DFT results

Q: What does r2SCAN on r2SCAN+rVV10 geometries give for Te-site-doped 2H-MoTe$_2$ (P63/mmc) with an atomic ratio P/(Te + P) of 1.56% (4.1×10²⁰ cm⁻³) (layered crystal in bulk form, neutral dopant superlattice, r2SCAN+rVV10 cell parameters of the undoped host, SOC excluded) (remark: not checked against measurements; its carriers are neither clearly free nor bound)?
A: The height of the K conduction valley above the conduction band minimum, undoped host is 0.139 eV, the change in the K-point conduction valley energy measured from the band edge due to doping is -0.033 eV and the depth of the valence valley at K below the valence band edge in the undoped host is 0.071 eV.

Task: estimate the PW6B95-D3(BJ)//ωB97X-D3(BJ) result for the addition reaction MoOCl$_4$ + HCOOH → Mo(HCOO)(OH)Cl$_4$ in the gas phase (remark: not checked against measurements).
Answer: activation enthalpy at 298 K relative to the separated reactants on the singlet surface 91.7 kJ mol⁻¹

Task: estimate the DFT-HSE06 result for Sb at a substitutional site complexed with Pt at a substitutional site (Sb$_{\mathrm{Si}}$–Pt$_{\mathrm{Si}}$) in Si (silicon) (charge 0, spin 1/2, about Cs symmetry, nucleus: Sb with 3 Si at 2.52 to 2.53 Å and 1 Pt at 2.55 Å, part of the defect, 2.55 Å from the atom with the most spin) (remark: the isotropic part lacks core polarization).
Answer: A$_{iso}$(¹²¹Sb) -86.2 MHz and axial hyperfine parameter b of ¹²¹Sb (A∥ = A$_{iso}$ + 2b) -2.20 MHz

Task: estimate the harmonic transition-state theory on RPBE//rev-vdW-DF2 result for CH$_3$CH$_2$OH* → CH$_3$CHOH* + H* on Rh(111) already carrying 9.9 × 10¹⁴ F adatoms/cm² (1.01 nm² of surface per periodic cell).
Answer: log₁₀ of the forward rate constant k$_f$ (s⁻¹) at 200 °C -0.8, log₁₀ of the forward rate constant k$_f$ (s⁻¹) at 300 °C 1.5 and log₁₀ of the forward rate constant k$_f$ (s⁻¹) at 400 °C 3.2

Q: What does r2SCAN+rVV10 give for wz-Al$_{0.67}$Sc$_{0.33}$N:Ca,Ti with 4.17% Ca and 4.17% Ti as percentages of all cation sites (stress-free, one Al$_{28}$Sc$_{16}$Ti$_2$Ca$_2$N$_{48}$ SQS, homogeneous ferroelectric reversal along the path through the layered-hexagonal nonpolar reference)?
A: The V/N$_{cation}$ at the transition state is 22.73 Å³, the ratio of lattice constants c/a at the transition state is 1.299 and the calculated band gap (at the transition state) is 1.6 eV.

Task: estimate the r2SCAN+rVV10 result for the reaction N-H* + SiH2(NEt2)2 → N-SiH2(NEt2)* + HNEt2 (first ligand exchange) on NH$_2$-covered α-cristobalite SiO$_2$(101) (coverage 4.9 nm⁻²) (calculated in a cell of 1.63 square nanometers) (remark: the surface is metastable, as it has a lower form).
Answer: length of the newly formed Si–N bond in the product 1.72 angstrom

Task: estimate the ωB97X-V result for the gas-phase oxidative addition Ru(PhEt) + CH4 → RuH(PhEt)(CH3) (PhEt: ethylbenzene).
Answer: Hirshfeld partial charge on the Ru atom of the first reactant 0.20 e

Q: What does r2SCAN ΔSCF on r2SCAN+rVV10 geometries give for an F atom (in F5W; bonded to W, and to In of the surface; one of 2 alike) of reacted WF6 (split into F5W (on In and O) and F (on In)) on In$_2$O$_3$(111) (bixbyite, clean surface) (at a coverage of 0.56/nm²) (remark: its lab check passed, but had no case like this; other products may be lower)?
A: The F 1s BE (vs. E$_{vac}$ of the adsorbate-free surface, one-point calibration to experiment) is 691.25 eV.

Q: What does RPBE on rescaled r2SCAN geometries give for an added oxygen atom in amorphous NbN (mean of the supercells, without zero-point correction) (remark: not checked against measurements; a most stable site has a host atom moved to another place, and a lower one may have been missed; a cell of the glass isn't fully settled; the settled glass's own saddles weren't calculated, which makes the barrier unsure; for H in metallic glasses such barriers are mostly above the measured ones; a learned potential made the glass)?
A: The activation energy for diffusion is 2.53 eV.

Q: What does ωB97M-V//r2SCAN+rVV10 give for the reaction O-H* + MgCp2 → O-Mg(C5H5)* + CpH (first ligand exchange) on hydroxylated monoclinic ZrO$_2$($\bar{1}$11) with 2.3 singly coordinated (terminal) OH, 2.3 bridging OH and 2.3 H$_2$O per nm² (cell cross-section 1.33 nm² parallel to the surface) (remark: r2SCAN+rVV10 missed its lab check on barriers; a higher saddle may lie on the way)?
A: The saddle-point energy relative to the separated reactants is -0.83 eV and the activation energy of the reverse reaction starting from the adsorbed products is 1.02 eV.

Task: estimate the DFT-r2SCAN result for an O vacancy with added N near the interface of monoclinic HfO2(001) on amorphous SiO2 (0.7 Å into the monoclinic HfO2 from interface 1) (remark: one site in one model; shallow levels aren't counted; includes a wider rearrangement of the stack; probably a metastable form; a more oxidized form may be more stable).
Answer: thermodynamically stable charge q with E$_F$ at E$_C$ of monoclinic HfO$_2$ -1 e

Task: estimate the DFT-HSE06 result for Si on the Al site complexed with Ca on the Al site (Si$_{\mathrm{Al}}$–Ca$_{\mathrm{Al}}$) in AlN (aluminum nitride) (charge +1, spin 1/2, about C1 symmetry, nucleus: Al with 4 N at 1.86 to 1.90 Å, 1.9 Å from the atom with the most spin, the lower in isotropic coupling's size of 2 such) (remark: the isotropic part lacks core polarization).
Answer: smallest-magnitude principal component of A(²⁷Al) -25.6 MHz, intermediate-magnitude principal component of A(²⁷Al) -27.7 MHz and aluminum-27 A-tensor principal value with the largest magnitude -28.5 MHz

Q: What does PBEsol (partly with r2SCAN force constants) + T-matrix and Boltzmann transport give for Mn on the Hf site (Mn$_{\mathrm{Hf}}$) in m-hafnia (charge state -2, 5 unpaired electrons, free-carrier scattering neglected, defect concentration 1 × 10²⁰ cm⁻³, directionally averaged) (remark: the same calculation in r2SCAN missed its lab check on dopants that give free carriers; the defect's scattering is probably a little low; leaves out scattering by the defect's spin or reorientation; the host's anharmonic force constants fit less well than usual)?
A: The phonon thermal conductivity degradation (T = 300 K) is 14 % and the defect contribution to the thermal resistivity at 300 K is 13 m K/kW.

Task: estimate the r2SCAN with HSE06 band edges result for Zn on Al's site in Ga7AlAs8 [F-43m] (an ordered alloy, with the pure elements as reservoirs) (remark: not checked against measurements).
Answer: formation energy (E$_F$ = E$_g$/2) 0.65 eV and most stable charge state with the Fermi level at midgap -1 e

Q: What does RPBE give for a single molybdenum adatom at an A-type step, with its square microfacet, on Re(0001) (remark: the same calculation in r2SCAN+rVV10 missed its lab check on barriers)?
A: The terrace migration energy for hopping, upper terrace is 0.456 eV, the ledge diffusion barrier, hopping at the foot of the step is 0.747 eV, the energy barrier for an adatom at the upper step edge to hop down to the lower terrace is 1.053 eV, the saddle-point energy for hopping down the step relative to the terrace-diffusion saddle point is 0.714 eV, the E$_a$ for step descent by exchange (initial state at the upper step edge) is 0.725 eV and the Ehrlich–Schwöbel barrier via atomic exchange (saddle-point energy at the step minus that on the terrace) is 0.386 eV.

Task: estimate the RPBE//r2SCAN+rVV10 result for the ligand transfer F* + BCl3 → Cl* + BFCl2, which hands Cl to a top Al atom (originally bonded to 5 F; already with 1 Cl in place of as many F) on fivefold-coordinated site on the α-AlF$_3$ (01$\bar{1}$2) surface (simulation cell with a 1.92 nm² cross-section parallel to the surface) (remark: not checked against measurements; other bonds change too).
Answer: binding energy of the reactant on the surface before reaction (negative if bound) 0.52 eV

Task: estimate the r2SCAN+rVV10 result for the reaction AsH3(g) → AsH2* + H* (dissociative adsorption; AsH2 goes to the Ga atom and H to the P atom) at two bonded surface atoms (bare Ga and bare P) on GaAs(110) clean surface (cell cross-section 1.35 nm² parallel to the surface).
Answer: ZPE shift of the initial-state adsorption energy (before reaction) 0.06 eV and zero-point energy correction to the reaction energy from the separated reactants to the product 0.06 eV

Task: estimate the optB86b-vdW on r2SCAN geometries result for Os diffusing by the vacancy mechanism in NiSi (nickel monosilicide) [Pnma] (replacing nickel, paired with a nickel vacancy, b the shortest and c the longest axis) (remark: not checked against measurements; activation energies built on it missed their lab check).
Answer: activation energy for migration in the [100] direction 3.06 eV, upper limit on the migration energy for diffusion in all three dimensions 3.06 eV and highest transition-state energy among the impurity hops, referenced to the ground-state impurity–vacancy complex 3.06 eV

Task: estimate the DFT-r2SCAN result for Pt in an interstitial position (Pt$_{\mathrm{i}}$) in C-type lanthana.
Answer: Bader charge of the Pt atom in charge state +4 1.33 e, Bader charge of the Pt atom in charge state +2 0.65 e and Bader charge of the Pt atom in charge state 0 -0.19 e

Q: What does DD-PBE0 on HSE06 geometries give for H in an interstitial position complexed with Al on the Hf site (H$_{\mathrm{i}}$–Al$_{\mathrm{Hf}}$) in ordered Hf$_{0.5}$Zr$_{0.5}$O$_2$ [Pc] (polar orthorhombic phase, Hf and Zr in alternate (001) planes, charge -1, spin 1/2, about C1 symmetry, nucleus: Zr with 7 O at 2.07 to 2.25 Å, 3.54 Å from the atom with the most spin) (remark: this charge is never the stable one)?
A: The net spin within the atom's Voronoi cell is 0.025 electrons.

Task: estimate the DFT-PBEsol result for a kink in a densely packed, square-faceted step of type A on the (111) facet of Pt (platinum) [Fm$\bar{3}$m] (for the platinum atom having 6 neighbors in a 3.32 Å radius, on the unreconstructed high-index (659) face with one kink every 9.7 Å and 9.1 Å wide terraces).
Answer: outward displacement from the bulk position normal to the vicinal surface -0.23 angstrom, average bond length change relative to bulk -3.9 % and occupied d-band center relative to the Fermi level -2.56 eV

Task: estimate the TASK result for an Al vacancy near the interface of pseudomorphic Al0.5Ga0.5N on GaN(0001) (4.1 Å into the Al0.5Ga0.5N from interface 1, the Ga face, (0001), of GaN against Al0.5Ga0.5N, at a site bonded to 4 N) (remark: one site in one model; the defect moves or rebonds away from this site; a broken-symmetry spin state; the same calculation in HSE06 missed its lab check).
Answer: U_eff (q = +1) 0.23 eV

Task: estimate the RPBE on rescaled r2SCAN geometries result for phosphorus trapped by the nickel vacancy in Ni$_3$Si (trinickel silicide) [Pm$\bar{3}$m] (P with 11 Ni and 1 Si neighbors, one Si leaving its site to form the antisite Si_Ni, incl. vacancy formation, μ_P from P2(g), μ_Ni from pure Ni) (remark: not checked against measurements).
Answer: dissolution energy neglecting zero-point vibrations -0.20 eV and dissolution energy with r2SCAN zero-point correction -0.18 eV

Q: What does HSE06-D3(BJ)//r2SCAN+rVV10 give for the ligand transfer Cl* + H(Me2amd) → Me2amd* + HCl (Me2amd = N,N'-dimethylacetamidinate), which hands Me2amd to a top Ga atom (originally bonded to 3 N and 2 Cl) on GaN(0001) with three Cl for every four top Ga atoms (simulation cell with a 1.05 nm² cross-section parallel to the surface) (remark: not checked against measurements; includes a rearrangement after desorption; the polar slab has an unscreened field)?
A: The desorption energy of the gaseous reaction product is -0.28 eV.